HSE06 run on Na₃Ca₃AlSb₄ (P6₃mc), Ca-site Lu (Lu_Ca), 1/12 substitution (remark: doubtful) finished: net spin magnetisation per cell = 0.500 Bohr magnetons, largest on-site spin moment = 0.095 Bohr magnetons